DFT results

compound, symmetry, case, functional, remark, result
ordered NbWSe₀.₅Te₃.₅, #156, "Bi_Te (site 6 of 7), 1 out of 21", r2SCAN+rVV10, -, DOS near E_F (about ±0.4 eV) 0.485 states/eV per atom
NbRh₂Al₃, #123, "Sn_Al (8-fold site), 1 out of 12", GGA-PBEsol, -, DOS near E_F (about ±0.4 eV) 0.458 states/eV per atom
MgSc3Ni2, P4/mmm, "Ca substituting for Mg, 11.1% Ca", HSE, -, DOS near E_F (about ±0.4 eV) 0.504 states/eV per atom
Hf₆RuIn₂, #189, "Zn_In, 1 out of 6", r²SCAN, -, DOS near E_F (about ±0.4 eV) 0.978 states/eV per atom
ZnB2CrO6, R-3, "neutral Zn-on-Cr antisite, 40-atom cell", HSE, -, DOS near E_F (about ±0.4 eV) 0.107 states/eV per atom; DOS spin polarization near E_F 98.31 %; total magnetic moment per cell 4 μB; maximum atom-resolved spin moment 1.803 μB
A15 V₃Sn, #223, -, AM05, -, DOS near E_F (about ±0.4 eV) 1.392 states/eV per atom
Pd8AuSn2, P-1, "Ga substituting for Sn, 1 in 6", r²SCAN, -, DOS near E_F (about ±0.4 eV) 0.440 states/eV per atom
TaSi₂C₃, #8, -, r²SCAN, -, DOS near E_F (about ±0.4 eV) 0.250 states/eV per atom
Ca₅Mg, #189, "neutral Mgᵢ, simulation box of 36 atoms", HSE, -, DOS near E_F (about ±0.4 eV) 0.828 states/eV per atom
Au₄Ga₃Sn₃, #156, "neutral V_Sn (site 3 of 3), simulation box of 40 atoms", r²SCAN, -, DOS near E_F (about ±0.4 eV) 0.335 states/eV per atom
Zr₃Sb₄, #139, "Si_Sb (next to 4 Sb and 6 Zr), 12.5% Si doping", r²SCAN, -, DOS near E_F (about ±0.4 eV) 0.489 states/eV per atom
Ca₂VIr₃, #194, "Mo_V, 1 out of 6", GGA-PBEsol, -, DOS near E_F (about ±0.4 eV) 0.708 states/eV per atom
Sr₃LaFe₄O₁₂, #229, -, r2SCAN+rVV10, -, DOS near E_F (about ±0.4 eV) 0.212 states/eV per atom; maximum atom-resolved spin moment 3.400 μB
SrLa₄, #139, "Ta_Sr, 1 out of 5", rMS-RPBEl, -, DOS near E_F (about ±0.4 eV) 1.398 states/eV per atom
Y₄HfC₃N₂, #8, -, GAM, -, DOS near E_F (about ±0.4 eV) 0.493 states/eV per atom; formation energy referenced to the I4/m phases of Y₄HfN₅ and Y₄HfC₅ 1.482 meV per atom
Mn4CrO8, C2/m, "Zn substituting for Mn (site 2 of 3), 1 in 8", GGA-PBEsol, not the ground state, DOS near E_F (about ±0.4 eV) 0.389 states/eV per atom; DOS spin polarization near E_F -4.40 %; total magnetic moment per cell 29.32 μB; maximum atom-resolved spin moment 3.702 μB
YPt2Si, Pnma, "Ge substituting for Si, 1 in 8", r²SCAN, -, DOS near E_F (about ±0.4 eV) 0.349 states/eV per atom
ordered Sn₀.₅Si₀.₄Ge₀.₁, #8, -, mBEEF, -, DOS near E_F (about ±0.4 eV) 0.052 states/eV per atom
Pd₅Al₃, #55, "Ni_Al (8-fold site), 1 out of 12", HSE, -, DOS near E_F (about ±0.4 eV) 0.201 states/eV per atom
Pd3PtIn4, Im-3m, -, HSE, -, DOS near E_F (about ±0.4 eV) 0.297 states/eV per atom; ω_max(Γ) of the simulation cell 168.1 cm^-1; formation energy referenced to the Pm3̄m phases of PdIn and PtIn -6.955 meV per atom
Hf4NiSi, P4/mcc, "neutral Hf vacancy, 24-atom cell", r²SCAN, -, DOS near E_F (about ±0.4 eV) 0.875 states/eV per atom
TiV5Sb2, P-4m2, "neutral Ti-on-V antisite (site 1 of 2), 32-atom cell", r2SCAN+SOC, -, DOS near E_F (about ±0.4 eV) 1.016 states/eV per atom
ordered Sc₄.₅Al₁.₅N, #164, "Cd_Al (site 2 of 2), 1 out of 6", r²SCAN, -, DOS near E_F (about ±0.4 eV) 0.736 states/eV per atom
TaNbMo2Co10Al2, Imm2, -, vdW-DF3-opt2, -, DOS near E_F (about ±0.4 eV) 0.868 states/eV per atom